Computed values

| Crystal | Space group | Case | Theory | Remark | Surface energy σ [J/m^2] | experimental value |
|---|---|---|---|---|---|---|
| (001) CrSb2 surface | Pnnm | thickness t = 7.9 Å | MACE-MPA-0 (machine-learned potential) | - | 0.7 | - |
| (110) zinc blende GaAs surface | F-43m | thickness t = 10.1 Å | PET-OMat-S (machine-learned potential) | - | 0.5 | surface energy = 0.86 J/m² (zinc-blende, (110) face) |
| (110) AlSb surface | F-43m | thickness t = 4.4 Å | LDA | - | 0.6 | - |
| (0001) α-quartz SiO2 surface | - | thickness t = 12.7 Å | GGA-PBEsol | - | 2.4 | SiO2 (quartz, P3121): mean surface energy = 0.78 J/m² (powder) |
| (010) CdZnO2 surface | Cm | thickness t = 6.8 Å | r²SCAN | - | 1.0 | - |
| RuO2 | P42/mnm | (001) surface, 9.3 Å film | GGA-PBE | doubtful: it includes the strain energy of another functional's geometry | 1.8 | - |
| (110) Y2ScInN4 surface | P4mm | thickness t = 7.1 Å | SCAN | doubtful: it includes the strain energy of another functional's geometry | 1.0 | - |
| (100) CdZn4Se5 surface | I-4m2 | thickness t = 8.2 Å | LDA | doubtful: it includes the strain energy of another functional's geometry | 0.6 | - |
| (100) TiPtSiGe surface | Pmn2_1 | thickness t = 3.7 Å | GGA-PBE | - | 1.2 | - |
| (010) SrTaNO2 surface | Pmc2_1 | thickness t = 17.2 Å | GGA-PBEsol | - | 1.8 | - |
| (001) LiF surface | Fm-3m | thickness t = 13.7 Å | SevenNet-0+D3(BJ) (machine-learned potential) | - | 0.6 | LiF (Fm-3m): surface energy = 0.34 J/m² (experimental) |
| (11-20) AgAl surface | R-3m | thickness t = 8.8 Å | EAM (force field) | - | 1.1 | - |
| AlN | F-43m | (110) surface, 10.9 Å film | WC | doubtful: it includes the strain energy of another functional's geometry | 2.4 | - |
| EuF2 | Fm-3m | (111) surface, 10.0 Å film | SevenNet-0 (machine-learned potential) | - | 0.3 | - |
| HfTiO4 | I-4m2 | (100) surface, 3.9 Å film | LDA | - | 0.9 | - |
| (100) BiSi2TaO8 surface | I-4m2 | thickness t = 3.4 Å | GGA-PBE | - | 0.7 | - |